First-principles data

* rhombohedral HgAl4 (R-3m, no. 166), (0001) face: the study of adsorption in HSE06 (starting from r²SCAN's structures) hybrid-DFT (HSE06) adsorption energy for *O 3.15 eV